With r2SCAN, we obtain for Rh16W7SeO48 (No. 69) an atomic volume of 10.7 A^3/atom.
With the study of adsorption in BEEF-vdW (on RPBE's structures), we obtain for Mg2Zr2Ag(110) surface (No. 139) a BEEF-vdW ensemble uncertainty in the H adsorption energy of 0.08 eV.
Calculations on Dy5Si2B8 (No. 127) with r2SCAN (remark: 4f moments left out) yield a magnetic moment of 0.00 μ_B/atom.
Calculations on MnFeB3(131) surface (No. 63) with RPBE yield an energy of hydrogen adsorption with the revised Perdew–Burke–Ernzerhof (RPBE) functional of -0.40 eV, a RPBE-calculated adsorption energy E_ads for CH3 of 0.34 eV and an energy of adsorption of H minus that of CH3 using the Hammer–Hansen–Nørskov revised PBE (RPBE) functional of -0.74 eV.
Calculations on interstitial nitrogen in PbZr2O2 (No. 139) with r2SCAN (remark: with a doubt in its output) yield a N binding energy (one added atom) of 0.76 eV.
Calculations on TlRe6Se8Cl3 (No. 2) with r²SCAN+rVV10 yield a magnetic moment of 0.00 μ_B/atom.
Calculations on La3Zn2 (No. 139) with r2SCAN yield a mean energy for a set of vacant lattice sites of 1.30 eV.
Calculations on Ni2InGe (P21/m) with r2SCAN yield an atomic volume of 15.2 A^3/atom.
Calculations on HfZr3O8 (I-42m) with HSE06 yield a calculated band-gap energy of 5.83 eV.
Calculations on ScPt2B(11-22) surface (No. 180) with r2SCAN yield a surface energy of 1.86 J m⁻².
Calculations on silicon diselenide (SiSe2) (No. 14) with an optimally tuned hybrid (PBE-based, with a spin-orbit correction) yield a calculated difference between the minimum direct gap and the fundamental gap with the optimally tuned hybrid functional of 0.17 eV.
Calculations on the (110) surface of chalcopyrite LiGaTe2 (I-42d) with the study of adsorption in HSE06+D4 (starting from r²SCAN+rVV10's structures) yield an adsorption energy E_ads of CO calculated using HSE06 with the D4 dispersion correction of -0.39 eV.
With r²SCAN+rVV10, we obtain for Li2SrBi2 (No. 129) a magnetic moment of 0.00 μ_B/atom.
Calculations on Ca17MgGa18Se18S27 (No. 156) with vdW-DF-cx yield a magnetic moment of 0.00 μ_B/atom.
With r²SCAN+U, we obtain for Cu2Mn3O8 (C2/m) a formation energy per atom of -1.52 eV/atom.
Calculations on AgCuInGaTe4 (No. 82) with r²SCAN+rVV10 yield a formation energy per atom of -0.32 eV/atom.
Calculations on spinel CdSc2Se4 with HSE06 yield a calculated minimum direct band gap of 1.35 eV.
With r2SCAN, we obtain for Sc3TiO6(111) surface (No. 206) (remark: on (111), next to Sc and Ti) a H2 dissociation TS energy (r2SCAN) of -0.02 eV and an E_FS(H2 dissociation, adjacent fragments, r²SCAN) of -0.92 eV.
Calculations on MgFe3Cr8O16(001) surface (No. 115) with r2SCAN (remark: may be polar) yield a surface energy of 1.46 J m⁻².
With vdW-DF3-opt2, we obtain for HgGa2S2 (No. 166) an atomic volume of 24.2 A^3/atom.
With r²SCAN+rVV10, we obtain for MgScAlO4 (No. 12) a shear elastic modulus of 86 GPa and a modulus of elasticity of 223 GPa.
Calculations on beta-tellurium trioxide with HSE06 yield an electronic part of the relative permittivity (ε_el) of 4.13, a wavenumber of the lowest optical phonon at the Γ point of 237 cm-1 and a wavenumber of the highest vibrational mode at the Brillouin zone center with TO–LO splitting of 918 cm-1.
Calculations on Mn5Ge3 (No. 193) with r2SCAN yield a lowest E_f (antisite pair) of 1.94 eV.
With r2SCAN, we obtain for BaPt5Si12 (No. 12) a degree of elongation of the equilibrium particle shape of 1.03, an equilibrium morphology flatness of 1.13, an area fraction of the dominant facet family in the Wulff shape of 15 %, an area-weighted mean surface energy from the Wulff construction of 1.14 J m⁻², a formation energy at a particle size of 5 nm of -0.356 eV/atom and an equilibrium morphology sphericity of 0.95.